{"formula": "KLi₆BiO₆", "sg": "R3̄m, #166", "xc": "HSE12s", "remark": "doubtful", "calculated largest Eg near the Fermi energy [eV]": 3.353}
{"formula": "(110) Pt₂Pd₃Cu surface", "sg": "P4/mmm, #123", "case": "t_film = 7.8 Å", "xc": "r²SCAN+SOC", "electronic density of states near the Fermi level (within about 0.2 eV) [states/eV per atom]": 1.197}
{"formula": "SnHfSe₃", "sg": "P2₁/m, #11", "xc": "r²SCAN+rVV10", "remark": "doubtful: the gap is so narrow that the bands may be crossed or inverted", "calculated minimum direct band gap [eV]": 0.365}
{"formula": "chalcopyrite copper gallium selenide", "case": "Fe atom occupying a Ga lattice site, site fraction 1/8", "xc": "r²SCAN", "cell parameter a [Å]": 5.605, "c-axis lattice parameter [Å]": 11.09, "⟨d⟩ from the doped site to its 4 NNs [Å]": 2.414, "relative change in volume per atom [%]": -0.225}
{"formula": "monoclinic manganese metagermanate", "xc": "PBEsol+DMFT", "remark": "not the ground state", "calculated energy band gap [eV]": 2.83}
{"formula": "MnNiS₂O₈", "sg": "P3̄m1, #164", "xc": "HSE06", "calculated energy band gap [eV]": 4.95}
{"formula": "Ba₂Pd₄ZnAs₃", "sg": "P4̄m2, #115", "case": "neutral As-on-Pd antisite (site 1 of 3), 30-site supercell, all Δμ = 0 relative to the elemental phases", "xc": "r²SCAN", "formation energy [eV]": 1.34}
{"formula": "Rb₃PtH₅", "sg": "P4/mbm, #127", "case": "neutral Rb interstitial, 36-site supercell, all Δμ = 0 relative to the elemental phases", "xc": "HSE06", "remark": "doubtful: it includes the strain energy of another functional's geometry", "formation energy [eV]": 2.10}
{"formula": "HfSnPt₂Se₈", "sg": "C2/m, #12", "xc": "optB88-vdW", "electronic density of states near the Fermi level (within about 0.4 eV) [states/eV per atom]": 0.251}
{"formula": "Ba5RhAu2", "sg": "Pbam", "xc": "PBEsol", "electronic density of states near the Fermi level (within about 0.4 eV) [states/eV per atom]": 0.671}
{"formula": "(110) L21 ScPd₂Al surface", "case": "t_film = 4.5 Å", "xc": "r²SCAN+SOC", "calculated energy band gap [eV]": 0.00}
{"formula": "CaMg3O4", "sg": "Pmmm", "case": "neutral O interstitial, 32-atom cell", "xc": "HSE06", "calculated largest Eg near the Fermi energy [eV]": 6.079, "calculated E_gap (HOMO-LUMO) [eV]": 6.079}
{"formula": "Ba₂Ir₂AlIn₇", "sg": "P2/m, #10", "xc": "HISS", "electronic density of states near the Fermi level (within about 0.4 eV) [states/eV per atom]": 0.255, "enthalpy of mixing ΔH_mix from the Pmma end members BaIrIn₄ and BaIrAl₄ [meV atom⁻¹]": -39.11}
{"formula": "(001) Ni₂AuCu₈ surface", "sg": "C2/m, #12", "case": "t_film = 11.0 Å", "xc": "HSE06", "work function φ [eV]": 4.28}
{"formula": "Sc₅Si₂Te", "sg": "Fmmm, #69", "case": "neutral Si-on-Te antisite, 32-site supercell, all Δμ = 0 relative to the elemental phases", "xc": "MS1", "remark": "doubtful: it includes the strain energy of another functional's geometry", "formation energy [eV]": 0.72}
{"formula": "triclinic copper(II) tungstate", "case": "Fe atom occupying a Cu lattice site, site fraction 1/4", "xc": "PBEsol+U", "remark": "not the ground state", "total spin magnetic moment of the cell [μ_B]": 7, "maximum local spin moment [μ_B]": 4.111}